DFT results

[PET-OMAD-S (machine-learned potential)] In2PAs [P-4m2], +1.5% biaxial strain in the (001) plane: lowest optical phonon frequency at Γ (imaginary shown as negative) = 59.50 cm-1
[SevenNet-0 (machine-learned potential)] TiCsOSe [Pmm2]: lowest optical phonon frequency at Γ (imaginary shown as negative) = 53.20 cm-1
[DFT-PBE] MoWTaN3 [R3], ε_biax = +1.5% in the (0001) plane, all other strains zero: lowest optical phonon frequency at Γ (imaginary shown as negative) = 137.8 cm-1
[PET-OMAD-S (machine-learned potential)] ZrSi4C5 [P3m1]: lowest optical phonon frequency at Γ (imaginary shown as negative) = -34.42 cm-1
[PET-OMat-S+D3(BJ) (machine-learned potential)] ScB5N6 [P-62m]: lowest optical phonon frequency at Γ (imaginary shown as negative) = -337.9 cm-1
[MACE-MPA-0 (machine-learned potential)] AuTh [Cmcm]: lowest optical phonon frequency at Γ (imaginary shown as negative) = 47.96 cm-1
[PET-OMAD-S (machine-learned potential)] ordered AlP0.6As0.4 [I-4m2]: lowest optical phonon frequency at Γ (imaginary shown as negative) = 75.42 cm-1
[PET-OMAD-S (machine-learned potential)] ordered Sc0.6In0.4N [C2/m]: lowest optical phonon frequency at Γ (imaginary shown as negative) = 147.4 cm-1
[MACE-MPA-0 (machine-learned potential)] ordered Hf0.25Zr0.5Ti0.25Se2 [P-42m]: lowest optical phonon frequency at Γ (imaginary shown as negative) = 50.19 cm-1
[MACE-MPA-0 (machine-learned potential)] Pt2Si3 [P63/mmc], -1.5% biaxial strain in the (0001) plane: lowest optical phonon frequency at Γ (imaginary shown as negative) = 43.97 cm-1
[DFT-PBEsol] Zr2Ag [I4/mmm]: lowest optical phonon frequency at Γ (imaginary shown as negative) = 118.8 cm-1
[PET-OMat-S (machine-learned potential)] AlFeO3 [R32], under an applied pressure of 4 GPa: lowest optical phonon frequency at Γ (imaginary shown as negative) = 200.2 cm-1
[DFT-PBE] ordered Ge0.25Si0.75 [P2/m], (001) in-plane biaxial strain of +2.4%: lowest optical phonon frequency at Γ (imaginary shown as negative) = 79.45 cm-1
[PET-OMat-S (machine-learned potential)] SnAuAg2 [P3m1]: lowest optical phonon frequency at Γ (imaginary shown as negative) = 39.02 cm-1
[DFT-PBEsol] HfSiC2 [P6_3mc], (10-10) in-plane biaxial strain of +0.5%: lowest optical phonon frequency at Γ (imaginary shown as negative) = 44.53 cm-1
[PET-OMat-S (machine-learned potential)] ordered Ba0.5Sr0.5TaO3 [P4/mmm]: lowest optical phonon frequency at Γ (imaginary shown as negative) = 60.46 cm-1
[DFT-PBE] InGa2P2Sb [P3m1]: lowest optical phonon frequency at Γ (imaginary shown as negative) = 44.02 cm-1
[DFT-PBE] InHF2 [P4/mmm]: lowest optical phonon frequency at Γ (imaginary shown as negative) = 50.85 cm-1, orientationally averaged electronic relative permittivity ε_r,∞ = 2.786
[DFT-PBE] ordered AlP0.5As0.5 [P-4m2], (001) in-plane biaxial strain of -2.4%: lowest optical phonon frequency at Γ (imaginary shown as negative) = 115.6 cm-1, orientationally averaged electronic relative permittivity ε_r,∞ = 8.794
[DFT-PBEsol] TaS2 (tantalum disulphide), two-dimensional structure, biaxially strained in plane by +0.75%: lowest optical phonon frequency at Γ (imaginary shown as negative) = 221.8 cm-1
[DFT-PBEsol] ordered Mg0.5Zn0.5O [Pmn2_1]: lowest optical phonon frequency at Γ (imaginary shown as negative) = 109.0 cm-1
[SevenNet-0 (machine-learned potential)] KYF4 [R-3m], +3% shear strain between [0001] and [1-100]: lowest optical phonon frequency at Γ (imaginary shown as negative) = 83.04 cm-1
[DFT (LDA)] MoTi [Cmmm], +3% [001] uniaxial strain: lowest optical phonon frequency at Γ (imaginary shown as negative) = 178.8 cm-1
[SevenNet-0 (machine-learned potential)] GaHg3N [Pm-3m]: lowest optical phonon frequency at Γ (imaginary shown as negative) = -155.1 cm-1
[PET-OMat-S (machine-learned potential)] TaMo [Cmmm], +2.25% biaxial strain in the (100) plane, other dimensions held: lowest optical phonon frequency at Γ (imaginary shown as negative) = 150.1 cm-1
[vdW-DF] 1T-stannic selenide [P-3m1], ε_biax = +2% in the (0001) plane, all other strains zero: lowest optical phonon frequency at Γ (imaginary shown as negative) = 111.4 cm-1
[DFT (LDA)] Al2GaSb3 [Imm2]: lowest optical phonon frequency at Γ (imaginary shown as negative) = 59.48 cm-1
[MACE-MPA-0 (machine-learned potential)] Y4Bi3Sb [Pm-3m], +1.5% shear strain between [110] and [001]: lowest optical phonon frequency at Γ (imaginary shown as negative) = 45.21 cm-1
[AM05] SrCN2 (strontium carbodiimide) [R-3m]: lowest optical phonon frequency at Γ (imaginary shown as negative) = -629.2 cm-1
[PET-OMat-S+D3(BJ) (machine-learned potential)] ordered Hg0.5Zn0.5S0.5Te0.5 [Pmm2], (001) in-plane biaxial strain of -0.8%: lowest optical phonon frequency at Γ (imaginary shown as negative) = 25.51 cm-1
[PET-MAD-S 1.6 (machine-learned potential)] ZrSi5N8 [I-4]: lowest optical phonon frequency at Γ (imaginary shown as negative) = 94.48 cm-1
[PET-OMat-S (machine-learned potential)] AuNaB2Te4 [I422]: lowest optical phonon frequency at Γ (imaginary shown as negative) = -52.78 cm-1